First-principles data

Within r2SCAN+U, rhombohedral SrMn₃(CO₃)₄ (R32) (remark: has imaginary modes) is found to have a most negative vibrational frequency of the lattice of -37 cm^-1, a maximum phonon frequency of 1581 cm^-1 and a frequency of the uppermost LO branch as q → 0 of 1580 cm^-1. Within r²SCAN, tetragonal Bi₃TiNbO₉ (bismuth titanate niobate) (I4mm) (remark: has imaginary modes) is found to have a most negative vibrational frequency of the lattice of -194 cm^-1, a maximum phonon frequency of 983 cm^-1 and a frequency of the uppermost LO branch as q → 0 of 837 cm^-1. hexagonal Ba₃SrTa₂O₉ (P6₃/mmc) was studied in r²SCAN (remark: has imaginary modes), where its most negative vibrational frequency of the lattice equals -121 cm^-1 and its maximum phonon frequency equals 851 cm^-1. Within r2SCAN+U, monoclinic CoGe₂F₆ (C2/c) (remark: has imaginary modes) is found to have a most negative vibrational frequency of the lattice of -78 cm^-1, a maximum phonon frequency of 569 cm^-1 and a frequency of the uppermost LO branch as q → 0 of 569 cm^-1. Within r²SCAN, orthorhombic Ba₅ZrN₄F₂ (Amm2) (remark: has imaginary modes) is found to have a most negative vibrational frequency of the lattice of -34 cm^-1, a maximum phonon frequency of 653 cm^-1 and a frequency of the uppermost LO branch as q → 0 of 638 cm^-1. Within r2SCAN+U, CoSn(SO4)2 (P-1) (remark: has imaginary modes) is found to have a most negative vibrational frequency of the lattice of -74 cm^-1, a maximum phonon frequency of 1247 cm^-1 and a frequency of the uppermost LO branch as q → 0 of 1247 cm^-1. Within r²SCAN, trigonal LaPtCrO₆ (P-31c) (remark: has imaginary modes) is found to have a most negative vibrational frequency of the lattice of -26 cm^-1. LuScO3 (Pnma) was studied in r²SCAN (remark: has imaginary modes), where its most negative vibrational frequency of the lattice equals -19 cm^-1, its maximum phonon frequency equals 711 cm^-1 and its frequency of the uppermost LO branch as q → 0 equals 711 cm^-1. Within r2SCAN+U, monoclinic BiMnGeO₅ (C2/c) (remark: has imaginary modes) is found to have a most negative vibrational frequency of the lattice of -52 cm^-1, a maximum phonon frequency of 813 cm^-1 and a frequency of the uppermost LO branch as q → 0 of 804 cm^-1. tetragonal PbZrO₃ (lead(II) zirconate) (P4mm) was studied in r²SCAN (remark: has imaginary modes), where its most negative vibrational frequency of the lattice equals -77 cm^-1, its maximum phonon frequency equals 806 cm^-1 and its frequency of the uppermost LO branch as q → 0 equals 700 cm^-1. ZrRuSi (P-62m) was studied in r²SCAN (remark: has imaginary modes), where its most negative vibrational frequency of the lattice equals -86 cm^-1 and its maximum phonon frequency equals 403 cm^-1. Within r²SCAN, monoclinic La₃YN₄ (P2/c) (remark: has imaginary modes) is found to have a most negative vibrational frequency of the lattice of -186 cm^-1 and a maximum phonon frequency of 509 cm^-1. Tl-1212 TlSr₂YCu₂O₇ was studied in r²SCAN (remark: has imaginary modes), where its most negative vibrational frequency of the lattice equals -109 cm^-1, its maximum phonon frequency equals 687 cm^-1 and its frequency of the uppermost LO branch as q → 0 equals 687 cm^-1. monoclinic K₂SiSe₃ (C2/m) was studied in r2SCAN+rVV10 (remark: has imaginary modes), where its most negative vibrational frequency of the lattice equals -11 cm^-1, its maximum phonon frequency equals 498 cm^-1 and its frequency of the uppermost LO branch as q → 0 equals 498 cm^-1. monoclinic BaSrGeO₄ (P2₁/m) was studied in r²SCAN (remark: has imaginary modes), where its most negative vibrational frequency of the lattice equals -39 cm^-1, its maximum phonon frequency equals 785 cm^-1 and its frequency of the uppermost LO branch as q → 0 equals 785 cm^-1. cubic BaBi₃ (Pm-3m) was studied in r2SCAN+rVV10 (remark: has imaginary modes), where its most negative vibrational frequency of the lattice equals -17 cm^-1 and its maximum phonon frequency equals 112 cm^-1. Within r²SCAN, Ba2Bi2O5 (P4/mmm) (remark: has imaginary modes) is found to have a most negative vibrational frequency of the lattice of -124 cm^-1. Within r2SCAN+rVV10, Ge4SeS3 (Pm) (remark: has imaginary modes) is found to have a most negative vibrational frequency of the lattice of -26 cm^-1, a maximum phonon frequency of 329 cm^-1 and a frequency of the uppermost LO branch as q → 0 of 324 cm^-1. orthorhombic Ag₃RuF₈ (C222) was studied in r²SCAN (remark: has imaginary modes), where its most negative vibrational frequency of the lattice equals -20 cm^-1. Within r²SCAN, tetragonal NH₆PO₄ (monoammonium phosphate) (I-42d) (remark: has imaginary modes) is found to have a most negative vibrational frequency of the lattice of -740 cm^-1, a maximum phonon frequency of 3343 cm^-1 and a frequency of the uppermost LO branch as q → 0 of 3343 cm^-1. Within r2SCAN+rVV10, orthorhombic AsPS₃ (Ima2) (remark: has imaginary modes) is found to have a most negative vibrational frequency of the lattice of -37 cm^-1, a maximum phonon frequency of 688 cm^-1 and a frequency of the uppermost LO branch as q → 0 of 688 cm^-1. monoclinic K₂H₄TeO₆ (C2/c) was studied in r2SCAN+rVV10 (remark: has imaginary modes), where its most negative vibrational frequency of the lattice equals -37 cm^-1, its maximum phonon frequency equals 3274 cm^-1 and its frequency of the uppermost LO branch as q → 0 equals 3274 cm^-1. orthorhombic Fe₃N (triiron nitride) (C222₁) was studied in r²SCAN (remark: has imaginary modes), where its most negative vibrational frequency of the lattice equals -28 cm^-1 and its maximum phonon frequency equals 564 cm^-1. monoclinic CaFeGe₂O₆ (C2/c) was studied in r2SCAN+U (remark: has imaginary modes), where its most negative vibrational frequency of the lattice equals -190 cm^-1, its maximum phonon frequency equals 886 cm^-1 and its frequency of the uppermost LO branch as q → 0 equals 864 cm^-1. Within r²SCAN, rhombohedral LaIr₃ (R-3m) (remark: has imaginary modes) is found to have a most negative vibrational frequency of the lattice of -7 cm^-1 and a maximum phonon frequency of 221 cm^-1. Within r²SCAN, rhombohedral Li₈IrO₆ (R-3) (remark: has imaginary modes) is found to have a most negative vibrational frequency of the lattice of -76 cm^-1. monoclinic LaTa₃O₉ (C2/m) was studied in r²SCAN (remark: has imaginary modes), where its most negative vibrational frequency of the lattice equals -86 cm^-1, its maximum phonon frequency equals 993 cm^-1 and its frequency of the uppermost LO branch as q → 0 equals 992 cm^-1. Within r2SCAN+rVV10, TeSe2 (P-3m1) (remark: has imaginary modes) is found to have a most negative vibrational frequency of the lattice of -37 cm^-1. Within r2SCAN+U, monoclinic Ca₂CrO₃(PO₄) (Cm) (remark: has imaginary modes) is found to have a most negative vibrational frequency of the lattice of -39 cm^-1, a maximum phonon frequency of 1127 cm^-1 and a frequency of the uppermost LO branch as q → 0 of 1120 cm^-1. Within r2SCAN+U, triclinic Ba₂SrCr₂O₈ (P1) (remark: has imaginary modes) is found to have a most negative vibrational frequency of the lattice of -24 cm^-1, a maximum phonon frequency of 916 cm^-1 and a frequency of the uppermost LO branch as q → 0 of 906 cm^-1. triclinic InCr₅S₈ (P1) was studied in r²SCAN (remark: has imaginary modes), where its most negative vibrational frequency of the lattice equals -26 cm^-1, its maximum phonon frequency equals 396 cm^-1 and its frequency of the uppermost LO branch as q → 0 equals 392 cm^-1. Within r²SCAN, TlSc(SO4)2 (P-3m1) (remark: has imaginary modes) is found to have a most negative vibrational frequency of the lattice of -83 cm^-1 and a maximum phonon frequency of 1283 cm^-1.